DFT results

[DFT (r2SCAN)] S at the Cu(111)/Al-terminated wurtzite AlN(0001) coincidence interface, substituting on the most open Cu site, one solute atom per 0.72 nm², matched at 13:9 surface cells, rotated by 13.9°, AlN strained by -2.2% and -2.2% (remark: not checked against measurements; an idealized interface, with no sites tried inside the AlN): solute segregation energy, referenced to a substitutional site in bulk Cu (negative values favour segregation) = -0.83 eV
[HSE06 (relaxed in HSE06)] nitrogen substituting for oxygen in amorphous In2O3 (remark: a learned potential made the glass; not checked against measurements, and a related check on crystals missed): standard deviation over sites of the effective correlation energy U = 0.67 eV
[r²SCAN+rVV10 with HSE06 band edges] 1T-HfS2 (space group P-3m1, no. 164), Nb_Hf (remark: this method missed its lab check): highest thermodynamically stable charge state = 1 e, minimum stable charge state = -1 e
[PBE0-D3(BJ) on r²SCAN+rVV10 geometries] amorphous carbon-doped silicon oxide (SiCOH) with a methyl/Si molar ratio of two thirds (represented by Si27C18O45H54), reaction Si-O + HF → Si-F + H-O of one molecule with one Si-O bond, lowest found in a search over such bonds (remark: the same calculation in r2SCAN+rVV10 missed its lab check on reaction energies; the glass is a bond-switching model): ΔEr with respect to the isolated gas molecule and the empty glass host (exothermic if < 0) = -0.68 eV
[ωB97M-V//r²SCAN+rVV10] amorphous Si2N2O substrate exposing 1.7 NH2, 3.4 OH and 3.4 NH sites per square nanometer, reaction N-H* + SiHCl3 → N-SiHCl2* + HCl, 1.18 nm² cell (remark: r2SCAN+rVV10 missed its lab check on barriers; includes a surface proton's move; its edge-sharing tetrahedra may be unusually reactive; one patch of a glass that a learned potential made; the slab has a lower form): activation energy Ea referenced to the adsorbed state = 0.43 eV
[HSE06-D3(BJ)//r²SCAN+rVV10] amorphous Si3N4 film surface with NH2 and NH site densities of 4.3 and 4.3 nm⁻², respectively, reaction N-H* + Ru(cymene)(chd) → N-Ru(cymene)(chd·H)* (Ru(cymene)(chd) = (1,3-cyclohexadiene)(p-cymene)ruthenium) at a full inhibitor layer of acetylacetone (enol) (bound by Hacac + NH2* → C5H7O2* + NH3; 3.4 per nm²), less one molecule per cell,, 1.16 nm² cell (remark: not checked against measurements; a spectator ligand has slipped on or left its metal; its edge-sharing tetrahedra may be unusually reactive; one patch of a glass that a learned potential made; other bonds change too; the slab has a lower form): reaction energy with the products still adsorbed, referenced to the separated reactants = 0.73 eV
[PBEsol ΔSCF on r²SCAN+rVV10 geometries] pristine (0001) facet of α-phase Al2O3, Hf atom (bonded to 4 N, and to 3 O of the surface) of intact adsorbed Hf(NEtMe)4, coverage 0.73 per nm² (remark: not checked against measurements; less sure for a transition metal in a compound): hafnium 4f7/2 photoemission binding-energy shift ΔEb, referenced to Hf bound to 4 N in tetrakis(ethylmethylamino)hafnium gas = 1.72 eV
[ωB97M-V without VV10//ωB97X-D3(BJ)] gaseous TeOCl2, name: dichlorooxotellurium (remark: not checked against measurements): α_iso (static, electronic) = 10.5 Å^3
[DLPNO-CCSD(T)/CBS//B3LYP-D4 plus ωB97M-V/SMD solvation] the aqueous cleavage of the Si-N bond of SiF3-NH2 (a cluster model of silicon nitride) by OH⁻, 3 further explicit waters, etchant at 1 mol/L, associative path (remark: this method missed its lab check): Gibbs free energy of the fourth intermediate (adduct) relative to the separated reactants at 25 °C = -63.9 kJ/mol, Gibbs free energy of the fifth transition state (Si–N bond cleavage) relative to the separated reactants at 25 °C = -53.1 kJ/mol, Gibbs free energy change from the separated reactants to the product complex at 25 °C = -104.1 kJ/mol
[HSE06 on r²SCAN geometries] 3C-SiC (F-43m) with Ge on 3.12% of the C sites (1.5×10²¹ cm⁻³), periodic array of neutral dopants, at the undoped r2SCAN lattice, no spin-orbit coupling (remark: not checked against measurements; the valence band edge is ill-defined): calculated mean energy of the in-gap impurity band above the valence band maximum = 0.40 eV, calculated energy of the in-gap impurity band bottom with respect to the valence band edge = 0.16 eV, calculated upper edge of the in-gap impurity band relative to the VBM = 0.53 eV, filling factor of the impurity band within the energy gap = 100 %, dopant (Ge) contribution to the in-gap defect band = 24 %, fraction of the in-gap impurity band localized on the nearest neighbors of Ge = 17 %
[rev-vdW-DF2] gaseous Ni(tmeda)(C8H4F3O2S)2 (C8H4F3O2S has SMILES O=C(C=C([O-])C(F)(F)F)c1cccs1), from the crystal with space group P21/c, 4 formula units per primitive cell: dipole moment magnitude = 0.63 D, mean r(Ni–O) = 2.019 Å, mean r(Ni–N) = 2.140 Å
[HISS] V_O + N near the interface of a-HfO2 on a-InGa3Zn2O8, 0.1 Å into the amorphous HfO2 from interface 2 (remark: one site in one model; a metastable level in HSE06; includes a wider rearrangement of the stack; the same calculation in HSE06 missed its lab check): thermodynamic charge-state transition energy (+3/+2) measured from the valence band top of amorphous InGa3Zn2O8 = 2.45 eV, thermodynamic charge-state transition energy (+2/+1) measured from the valence band top of amorphous InGa3Zn2O8 = 2.57 eV